Crystal	Case	Functional	Remark	Distance between the attacked P and the leaving O [Å]	P···O separation of the attacked centre and the guest molecule's O [Å]	Distance between the attacking molecule's oxygen and the transferring hydrogen [Å]	Distance between the leaving O and the transferred H [Å]
borophosphosilicate glass with a 3:2:14 molar ratio of boron to phosphorus to silicon (model composition Si28B6P4O75)	reaction P-O + H2O → P-OH + H-O of one molecule with one P-O bond, at one 1.58 Å bond picked for a low transition state, with the attacked P bonded to 4 O, and the leaving O to 1 P and 1 Si at an angle of 131° to the bond, with the molecule beside it, before it reacts	r²SCAN+rVV10	the glass is a bond-switching model; other bonds change too	1.56	3.34	0.98	4.47